Calculated properties

Formula & Space group & Method & Remark & Result \\
\hline
monoclinic Sr$_2$AcTaO$_6$ & P2$_1$/c & r2SCAN & - & V$_{zz}$ at the Sr nucleus -6.12 ×10²¹ V/m²; asymmetry parameter η of the Sr EFG tensor 0.53; abs(C$_Q$) for Sr 45.2 MHz; highest NQR transition frequency for Sr 7.35 MHz; V$_{zz}$ at the Ac nucleus -17.9 ×10²¹ V/m²; asymmetry parameter η of the Ac EFG tensor 0.98 \\
tetragonal CsCd$_4$P$_3$ & P4/mmm & r2SCAN+rVV10 & - & formation energy relative to the convex hull 4 meV atom⁻¹; E$_{coh}$ 2.38 eV atom⁻¹; theoretical density 5.47 g/cm³ \\
rhombohedral Ni$_2$S$_3$ & R$\bar{3}$ & r2SCAN & - & net magnetization 0.01 μB per atom \\
monoclinic ZrGe$_2$F$_8$ & C2/m & r2SCAN+rVV10 & elastically unstable & 46 component of the elastic stiffness tensor in Voigt notation 6.7 GPa \\
tetragonal LaPd$_2$Pt & P4/mmm & r2SCAN & - & average Bader charge of La 1.52 e; average Bader charge of Pd -0.36 e; average Bader charge of Pt -0.79 e \\
Li2PdO2 & Immm & r2SCAN & - & V$_{zz}$ at the Li nucleus -0.28 ×10²¹ V/m²; asymmetry parameter η of the Li EFG tensor 0.04; abs(C$_Q$) for Li 0.275 MHz; highest NQR transition frequency for Li 0.137 MHz; V$_{zz}$ at the O nucleus -9.31 ×10²¹ V/m²; asymmetry parameter η of the O EFG tensor 0.25 \\
K2CuNbSe4 & Fddd & r2SCAN+rVV10 & - & V$_{zz}$ at the Se nucleus 9.17 ×10²¹ V/m²; asymmetry parameter η of the Se EFG tensor 0.29 \\
triclinic C$_{12}$H$_{10}$Cl$_2$HgN$_4$ & P$\bar{1}$ & r2SCAN+rVV10 & - & mean atomic volume 11.3 A^3/atom \\